Simulation summary

According to r2SCANh, triclinic WYO4 (space group P-1) has a calculated VBM–CBM gap of 1.99 eV.